compound	space group	case	functional	shortest Nb–Te bond length, q = +1 [angstrom]	Nb dopant offset from the lattice site at q = +1 [angstrom]	shortest Nb–Te bond length, q = 0 [angstrom]	Nb dopant offset from the lattice site at q = 0 [angstrom]	shortest Nb–Te bond length, q = -2 [angstrom]	Nb dopant offset from the lattice site at q = -2 [angstrom]
zinc telluride	No. 216	point defect Nb_Zn	DD-RSH-CAM	2.72	0.09	2.73	0.21	2.62	0.83